r²SCAN+U gives CaCuGeO4·H2O (P2_1/c, No. 14) a ΔE_f of -1.82 eV/atom. DFT (r2SCAN) gives Mn8 Zn1 Zr3 (P3m1, No. 156) a volume per atom of 16.0 Å³/atom. DFT (r2SCAN) gives Na2 S3 Ti1 (C2/m, No. 12) a 3d orbital population per Ti atom (occupied states) of 2.5, a 3p orbital population per S atom (occupied states) of 4.9 and a S 3p-band center vs. VBM (occupied states) of -2.07 eV. DFT (r2SCAN) predicts that Mg2Au2Al (P4/mbm) has an ω_p of 7.11 eV, a r.m.s. Fermi speed of 10.7 ×10⁵ m/s, a resistivity–mean free path product (ρλ) of 11.0 ×10⁻¹⁶ Ω m², a minimum plasma frequency of 6.97 eV, a max. plasma freq. of 7.40 eV and a product of bulk resistivity and mean free path (ρ_0λ) along the optimal axis of 9.96 ×10⁻¹⁶ Ω m². r²SCAN shifted to the HSE06 gap predicts that MgCdGa4S8 (P-4) has a zero-frequency electronic refractive index of 2.26, an ε_inf of 5.11, a n at 589 nm of 2.36, a zero-frequency electronic birefringence Δn(0) of 0.003, a birefringence (λ = 589 nm) of 0.000 and an Abbe number of 18. DFT (r2SCAN) gives PtGe (P63/mmc) a hyperbolic window width of 0.00 eV and an average interband dielectric loss factor ε″ over the 800–2500 nm band of 16. DFT (r2SCAN) gives Ba1 Ca5 (P-62m, No. 189) a ΔE_f of 0.00 eV/atom. DFT (r2SCAN) gives Ag3 Cu1 Sr6 (P2_1/m, No. 11) a partial DOS of Sr 4d states at E_F per eV and Sr atom of 0.82, a partial DOS of Cu 3d states at E_F per eV and Cu atom of 0.057 and a partial DOS of Ag 4d states at E_F per eV and Ag atom of 0.027.